Computed values

When Ru-segregated Rh(111)/Ti(0001) coincidence interface (one solute atom per 1.00 nm², with Ti strained 1.6% and 1.6% to fit a 16:13 surface-cell match at 13.9° rotation) is calculated with DFT (r2SCAN) (remark: not checked against measurements; an idealized interface, with no sites tried inside the Ti; a lower structure may exist; the conductor would break within itself first), the free-surface segregation energy of a substitutional solute in rhodium, segregated to the Rh fracture surface (negative if bound) is -0.11 eV.